Simulation summary

crystal  symmetry  functional  result
orthorhombic KCuZrTeS2  Cmcm  r2SCAN+rVV10  zz component of the Te electric-field-gradient tensor in its principal axis system 3.24 ×10²¹ V/m²; η of the EFG at Te 0.44; zz component of the S electric-field-gradient tensor in its principal axis system 3.84 ×10²¹ V/m²; η of the EFG at S 0.58; S NQCC (absolute value) 6.44 MHz; highest pure quadrupole resonance frequency of sulfur 3.39 MHz
monoclinic Pd5B  Cm  r2SCAN  elastic stiffness C44 35.9 GPa; elastic stiffness C55 58.1 GPa; elastic stiffness C66 42.7 GPa; elastic stiffness C15 -8.2 GPa; elastic stiffness C25 -20.6 GPa; elastic stiffness C35 13.3 GPa
tetragonal Ca5Zn4Al  P4/mmm  r2SCAN  optical reflectivity R at 450 nm 59 %; optical reflectivity R at 550 nm 53 %; optical reflectivity R at 633 nm 48 %; optical reflectivity R at 650 nm 48 %
hexagonal CoIr3  P6_3/mmc  r2SCAN  ħω_p 5.58 eV; Fermi velocity vF (rms) 4.42 ×10⁵ m/s; bulk resistivity × electron mean free path 7.48 ×10⁻¹⁶ Ω m²; min. plasma freq. 5.54 eV; largest principal value of ωp 5.68 eV; electrical resistivity times electron mean free path (ρ·λ) for transport along the best axis 6.59 ×10⁻¹⁶ Ω m²
orthorhombic RbCuHfTe2S  Cmcm  r2SCAN+rVV10  E above hull 29 meV atom⁻¹; cohesive energy 4.36 eV/atom; mass density 6.38 g/cm3; formation enthalpy with spin-orbit coupling -1.067 eV/atom
triclinic C15H9BrN2O3S  P-1  r2SCAN + spin-orbit coupling  spin-orbit-induced spin splitting in the valence band 0.00 meV; linear spin-splitting coefficient for holes 0.00 eV Å; CB spin splitting 0.00 meV; spin-splitting coefficient α for conduction electrons 0.00 eV Å
Sc6PtSn2  P-62m  r2SCAN  Curie temp. 306 K; T_MFA 383 K; Weiss temperature θW 383 K; total magnon bandwidth W_mag 242 meV
hexagonal LaPdSb  P6_3/mmc  r2SCAN+rVV10  imaginary dielectric function ε2 (interband only) at 0.5 eV 1.2; imaginary dielectric function ε2 (interband only) at 0.75 eV 1.2; imaginary dielectric function ε2 (interband only) at 1 eV 5.5; imaginary dielectric function ε2 (interband only) at 1.25 eV 20; imaginary dielectric function ε2 (interband only) at 1.5 eV 24; imaginary dielectric function ε2 (interband only) at 2 eV 18